Calculated properties

With r2SCAN meta-GGA, we obtain for a Bi-for-Te substitution (site 5 of 7) in MgCd$_5$HgTe$_7$ (space group P1) (substitution level 1/14) a ΔE$_{sub}$ of 2.09 eV. Calculations on Ta substituting for V in Ag3VTe4 (space group Pmn21) (1 in 4) with r2SCAN meta-GGA yield a ΔE$_{sub}$ of -0.07 eV. With vdW-DF3-opt2, we obtain for a Hf-for-Ta substitution in baddeleyite-type TaNO (substitution level 1/8) (remark: doubtful: it includes the strain energy of another functional's geometry) a ΔE$_{sub}$ of 0.02 eV. With r2SCAN+SOC, we obtain for a La-for-Ba substitution (5-fold site) in Ba$_5$Al$_5$Si (space group P-6m2) (substitution level 1/15) (remark: doubtful: it includes the strain energy of another functional's geometry) a ΔE$_{sub}$ of -0.49 eV. Calculations on a Cd-for-In substitution in SrIn$_2$P$_2$ (space group R-3m) (substitution level 1/14) with HSE06 hybrid DFT (remark: doubtful) yield a ΔE$_{sub}$ of 0.72 eV. With DFT (PBEsol), we obtain for a Ge-for-P substitution (site 4 of 5) in In$_4$Al$_2$NP$_5$ (space group Pm) (substitution level 1/10) a ΔE$_{sub}$ of 1.48 eV. Calculations on an O-for-N substitution (site 1 of 4) in GaAl$_4$BN$_6$ (space group P3) (substitution level 1/18) with DFT (PBEsol) yield a ΔE$_{sub}$ of -0.18 eV. Calculations on a Ge-for-Sb substitution (site 2 of 2) in ordered InP$_{0.5}$Sb$_{0.5}$ (space group P1) (substitution level 1/9) with HSE06 hybrid DFT (remark: doubtful) yield a ΔE$_{sub}$ of 1.26 eV. Calculations on a Pb-for-Al substitution (site 2 of 3) in Ti$_4$TaAl$_5$ (space group P4/mmm) (substitution level 1/20) with r2SCAN meta-GGA yield a ΔE$_{sub}$ of 1.74 eV. With MS0, we obtain for Au substituting for Cu in ScCuGa2 (space group Cmcm) (1 in 8) (remark: doubtful: it includes the strain energy of another functional's geometry) a ΔE$_{sub}$ of -0.66 eV. Calculations on Hg substituting for Ga in In3GaSe4 (space group Pmm2) (1 in 4) with r2SCAN+D3(BJ) (remark: doubtful) yield a ΔE$_{sub}$ of 1.32 eV. Calculations on a Pt-for-vanadium substitution in MgV$_2$O$_4$ (space group I4$_1$/amd) (substitution level 1/8) with BEEF-vdW (remark: doubtful: it includes the strain energy of another functional's geometry) yield a ΔE$_{sub}$ of 6.00 eV. With PET-OMat-S (machine-learned potential), we obtain for Te substituting for Se (site 3 of 5) in Cd3Hg2Se5 (space group Cm) (1 in 15) a ΔE$_{sub}$ of 0.31 eV. With rMS-RPBEl, we obtain for a Pb-for-Ag substitution in Ag$_2$GaAl$_4$ (space group R-3m) (substitution level 1/8) (remark: doubtful: it includes the strain energy of another functional's geometry) a ΔE$_{sub}$ of 1.53 eV. Calculations on a Sn-for-Ga substitution in Ga$_6$Ge$_5$ (space group R-3c) (substitution level 1/36) with r2SCAN meta-GGA (remark: doubtful) yield a ΔE$_{sub}$ of 0.90 eV. Calculations on a P-for-N substitution (next to 5 Al and 1 Ga) in GaAl$_2$N$_3$ (space group P4/nmm) (substitution level 1/24) with DFT-LDA (remark: doubtful: it includes the strain energy of another functional's geometry) yield a ΔE$_{sub}$ of 5.88 eV. With HSE06 hybrid DFT, we obtain for a Pd-for-Pt substitution in PtAg$_3$ (space group Pm-3m) (substitution level 1/8) a ΔE$_{sub}$ of -0.37 eV. Calculations on an O-for-N substitution (site 2 of 3) in Nb$_5$WC$_3$N$_3$ (space group P3m1) (substitution level 1/12) with DFT (PBEsol) yield a ΔE$_{sub}$ of -0.72 eV. With r2SCAN meta-GGA, we obtain for a Mn-for-Fe substitution in FeCo$_3$Ga$_2$ (space group P4/mmm) (substitution level 1/4) (remark: doubtful: the cells may be in different spin or electronic states, so their differences needn't come from the stated change) a ΔE$_{sub}$ of -0.11 eV. With DFT (PBEsol), we obtain for P substituting for Te in AgCuAl2Te4 (space group I-4) (1 in 16) a ΔE$_{sub}$ of 0.63 eV. Calculations on a Co-for-Rh substitution (9-fold site) in Rh$_2$Al$_5$ (space group P6$_3$/mmc) (substitution level 1/8) with DFT (PBEsol) yield a ΔE$_{sub}$ of 0.74 eV. With HSE06 hybrid DFT, we obtain for a Si-for-Ga substitution in In$_2$GaP$_3$ (space group Pmn2$_1$) (substitution level 1/4) (remark: doubtful: it includes the strain energy of another functional's geometry) a ΔE$_{sub}$ of 1.66 eV. With DFT (PBEsol), we obtain for an Au-for-Ni substitution in ZrNi$_2$Si$_2$ (space group I4/mmm) (substitution level 1/10) a ΔE$_{sub}$ of 1.39 eV. With r2SCAN meta-GGA, we obtain for a K-for-Sr substitution in SrAu$_4$Sn (space group F-43m) (substitution level 1/4) (remark: doubtful) a ΔE$_{sub}$ of 1.82 eV. With r2SCAN meta-GGA, we obtain for La substituting for Ba (site 2 of 2) in 6H-BaFeO3 (space group P63/mmc) (1 in 6) a ΔE$_{sub}$ of -2.06 eV. With DFT (PBEsol), we obtain for a Zn-for-Ga substitution (9-fold site) in MnGa$_5$ (space group I4/mcm) (substitution level 1/20) a ΔE$_{sub}$ of 0.36 eV. Calculations on Ca substituting for Cu (site 1 of 2) in Cu3Nb2O8 (space group P-1) (1 in 6) with DFT (PBEsol) (remark: not the ground state) yield a ΔE$_{sub}$ of -5.26 eV. Calculations on a Zn-for-Al substitution in ordered Ga$_{0.75}$Al$_{0.25}$P$_{0.25}$As$_{0.75}$ (space group Pmm2) (substitution level 1/4) with HSE06 hybrid DFT (remark: doubtful: it includes the strain energy of another functional's geometry) yield a ΔE$_{sub}$ of 1.52 eV. With PET-MAD-S 1.6 (machine-learned potential), we obtain for a N-for-Se substitution (site 4 of 4) in Pb$_5$Sn$_2$Se$_7$ (space group C2/m) (substitution level 1/14) a ΔE$_{sub}$ of 3.16 eV. With HSE06 hybrid DFT, we obtain for a Li-for-Pb substitution (site 2 of 5) in Pb$_5$Sn$_2$Se$_2$Te$_5$ (space group Cm) (substitution level 1/15) (remark: doubtful: it includes the strain energy of another functional's geometry) a ΔE$_{sub}$ of -0.45 eV. Calculations on an As-for-S substitution (site 3 of 3) in La$_3$CuSiS$_7$ (space group P6$_3$) (substitution level 1/28) with SevenNet-l3i5 (machine-learned potential) yield a ΔE$_{sub}$ of 2.24 eV. Calculations on a Cd-for-Pd substitution (8-fold site) in Mg$_3$Pd$_4$Al$_2$ (space group P-3m1) (substitution level 1/16) with DFT (PBEsol) (remark: doubtful) yield a ΔE$_{sub}$ of 1.75 eV.